CsCl-type cobalt aluminide (cell parameters taken from CoFe) was studied in LAK, where its net moment equals 0.06 μB/atom.

Within r2SCAN, Na2CoInF7 (Ima2) is found to have a net moment of 0.27 μB/atom.